## water-solvated [Zr(C₇H₅O₂)(OH)₃(H₂O)₂] complex, distorted octahedral, singlet, ligand bound by 1 carboxyl O; ligand, in any protonation state: benzoate
ωB97M-V/SMD//B3LYP-D4 with no outer waters results
Zr-O(carboxyl) bond order (Wiberg): 0.46
smallest Zr–O(hydroxide) Wiberg bond index (WBI): 0.85
maximum Zr–OH Wiberg bond index: 0.90
lowest Zr–OH2 Wiberg bond index: 0.26
max. WBI(Zr–OH2): 0.32

## a-InGaZnO (In:Ga:Zn = 2:1:1), O atom (neighbours In at 2.08 Å (which has 5 O), In at 2.10 Å (4 O), In at 2.27 Å (4 O), In at 2.30 Å (5 O); 2.69 Å from the defect) at an O vacancy (charge 0; the missing O was bonded to 3 In and 1 Zn; nearest metals Zn at 1.5 Å, In at 2.1 Å, In at 2.1 Å, In at 2.6 Å and In at 3.5 Å)
r2SCAN ΔSCF results
remark: not checked against measurements; a learned potential made the glass; it may ionize in a larger cell
O 1s core-level binding energy shift relative to the O average in the defect-free film: 0.35 eV